Computed values

According to transition-state theory on optB88-vdW//r2SCAN+rVV10, the reaction O-H* + HfI4 → O-HfI3* + HI at a full inhibitor layer of (dimethylamino)trimethylsilane (bound by SiMe3(NMe2) + H* → SiC3H9* + C2H7N; 2.8 per nm²), less one molecule per cell, on amorphous SiO2 with 4.1 OH/nm² (1.45 nm² cell, gas at 10 Pa) (remark: not checked against measurements; one patch of a glass that a learned potential made; the slab has a lower form; with estimated vibrations) has an Arrhenius parameter Ea for the rate constant from the adsorbed state at 250 °C of 0.62 eV, a log10 of the forward rate constant from the adsorbed state (s⁻¹) at 250 °C of 7.2, a log10 of the backward rate constant (s⁻¹) at 250 °C of 8.6, a −kB d ln k_des/d(1/T) of the gaseous product at 250 °C of 0.32 eV, a log10(k_des/s⁻¹) of the gaseous product at 250 °C of 12.1 and a lg of the reactive collision probability at the surface at 250 °C of -2.8.